GdIr2Ga2 (space group I4/mmm) by r2SCAN (remark: without LO-TO splitting) => highest phonon wavenumber at q = 0 (without LO–TO splitting) 260 1/cm